First-principles data

Bi3SbTe6 in R-3m, #166, interstitial argon atom, ordered alloy | DD-RSH-CAM | closest argon–tellurium distance, charge state 0: 3.16 Å